Within r2SCAN, C on O's site with added H near the interface of amorphous SiO2 on β-Ga2O3(-201) (3.2 Å deep, β-Ga$_2$O$_3$ side of interface 1) (remark: one site in one model; the passivant doesn't stay bonded at the defect; includes a wider rearrangement of the stack; an unsure charge correction; its depth differs with its charge; the same calculation in HSE06 missed its lab check) is found to have a transition level above valence band of β-Ga2O3 (+7/-1) of 1.94 eV.